Simulation summary

Calculations on the point defect Cu_Ru (8-fold site) in Ru2RhCoAl4 in R3m, no. 160 (1 in every 8 substituted) with DFT-r2SCAN yield an electronic density of states near the Fermi level (within about 0.4 eV) of 0.264 states/eV per atom, an electron spin polarization in an energy window around EF of -8.88 % and a highest spin magnetic moment among all atomic sites of 1.141 μB.

Calculations on Na substituting for Nb in NbCo2 in Fd-3m (1 in 8) with DFT-PBEsol yield an electronic density of states near the Fermi level (within about 0.4 eV) of 1.430 states/eV per atom, an electron spin polarization in an energy window around EF of -5.18 % and a highest spin magnetic moment among all atomic sites of 0.206 μB.

Calculations on Zr substituting for Sc in Sc2SbTe in R-3m (1 in 14) with optB86b-vdW yield an electronic density of states near the Fermi level (within about 0.4 eV) of 0.565 states/eV per atom.

With rev-vdW-DF2, we obtain for Cu substituting for Sn in SnZrNb2S8 in P3m1 (1 in 4) an electronic density of states near the Fermi level (within about 0.4 eV) of 0.437 states/eV per atom.

Calculations on Zr8Cr3Pt in C222, no. 21 with DFT-PBEsol yield an electronic density of states near the Fermi level (within about 0.4 eV) of 1.408 states/eV per atom, an electron spin polarization in an energy window around EF of -1.15 % and a highest spin magnetic moment among all atomic sites of 1.455 μB.

Calculations on Lu substituting for La in La2Pt3GaSi4 in C222 (1 in 6) with SG4 yield an electronic density of states near the Fermi level (within about 0.4 eV) of 0.327 states/eV per atom.

With DFT-PBEsol, we obtain for Y3InS in Cmcm an electronic density of states near the Fermi level (within about 0.4 eV) of 0.743 states/eV per atom.

With DFT-r2SCAN, we obtain for CuPS in Pnma, no. 62 an electronic density of states near the Fermi level (within about 0.4 eV) of 0.079 states/eV per atom.

Calculations on CePdSb2 in P4/nmm, no. 129 with DFT-HSE06 yield an electronic density of states near the Fermi level (within about 0.4 eV) of 0.701 states/eV per atom.

Calculations on the point defect Cu_Pd in SrMgPdAg in R3m, no. 160 (1 in every 8 substituted) with DFT-HSE06 yield an electronic density of states near the Fermi level (within about 0.4 eV) of 0.356 states/eV per atom.

With HSEsol, we obtain for the point defect Ga_Cu in MnPtCu2 in I4/mmm, no. 139 (10% Ga-doped) an electronic density of states near the Fermi level (within about 0.4 eV) of 0.254 states/eV per atom, an electron spin polarization in an energy window around EF of -14.60 %, a net spin magnetic moment per cell of 22.18 μB and a highest spin magnetic moment among all atomic sites of 4.297 μB.

Calculations on BaRuIn3 in R-3m with HISS yield an electronic density of states near the Fermi level (within about 0.4 eV) of 0.466 states/eV per atom.